First-principles data

an extra Fe atom in organosilicate glass (SiCOH) with one methyl group to each Si, charge +1, mean over cells' lowest sites by r2SCAN (remark: this method missed its lab check; the glass is a bond-switching model) => dNN of Fe 1.99 Å
AlN in P6_3mc, No. 186, substitutional Fe on the Al site at a perfect basal ⟨a⟩ screw dislocation, Burgers vector 1/3⟨11-20⟩, line along ⟨11-20⟩, core structure: shuffle set, in the middle of a six-membered ring, one defect per 12.4 Å of line by r2SCAN => nearest-neighbor distance of Fe in bulk, q = 0 1.96 Å, Löwdin partial charge of Fe in the bulk for the 0 charge state 1.58 e, m_Hirshfeld(Fe) in the bulk, q = 0 3.89 μ_B, V_rel in bulk (charge state 0) 2.6 Å3